transition-state theory on rev-vdW-DF2//r²SCAN+rVV10 gives the reaction O-H* + Ru(EtCp)(NC4H4) → O-Ru(EtCp)* + pyrrole (Ru(EtCp)(NC4H4) = (ethylcyclopentadienyl)(pyrrolyl)ruthenium) on amorphous SiO₂ with a methylated surface, used as a model of SiOCH, having 2.8 Si-CH₃ and 1.4 OH per square nanometer (1.45 nm² cell, gas at 10 Pa) (remark: this method missed its lab check on sticking probabilities; one patch of a glass that a learned potential made; the slab may have a lower form) a log10 of the net rate per site in s⁻¹ at 150 °C, ignoring competing reactions of -8.6, a log10 of the net rate per site in s⁻¹ at 250 °C, ignoring competing reactions of -6.3, a log10 of the net rate per site in s⁻¹ at 350 °C, ignoring competing reactions of -4.9 and a log10 of the net rate per site in s⁻¹ at 450 °C, ignoring competing reactions of -4.0.

transition-state theory on rev-vdW-DF2//r²SCAN+rVV10 predicts that the reaction Ta(NMe2)5 → Ta(NMe2)4* + NMe2* (Ta(NMe2)5 = pentakis(dimethylamido)tantalum) at a full inhibitor layer of acetylacetone (enol) (bound by Hacac → C5H7O2* + ½ H2; 2.7 per nm²) on bare W(110) (1.48 nm² cell, gas at 10 Pa) (remark: not checked against measurements; from a constrained structure, not a true saddle; the final products' energy is unknown; with estimated vibrations) has a log10 of the net rate per site in s⁻¹ at 150 °C, ignoring competing reactions of -59.6, a log10 of the net rate per site in s⁻¹ at 250 °C, ignoring competing reactions of -49.4 and a log10 of the net rate per site in s⁻¹ at 350 °C, ignoring competing reactions of -42.5.